compound  system  theory  remark  log10 θ_mol,eq (fractional, non-reactive) at 250 °C
AlN(0001) with a mixed 3:1 NH2:NH3 termination, one group on every top Al atom  dimethylbis(methylcyclopentadienyl)hafnium adsorbed, surface cell area 1.00 nm², p = 10 Pa  transition-state theory on r²SCAN+rVV10  not checked against measurements; the polar slab has an unscreened field  -7.3
amorphous TiO2 with 4.1 OH per nm²  tetrakis(dimethylamido)hafnium adsorbed on a full inhibitor layer of (dimethylamino)trimethylsilane (bound by SiMe3(NMe2) + H* → SiC3H9* + C2H7N; 3.4 per nm²), 1.46 nm² cell, gas at 10 Pa  transition-state theory on HSE06-D3(BJ)//r²SCAN+rVV10  not checked against measurements; one patch of a glass that a learned potential made; with estimated vibrations  -9.2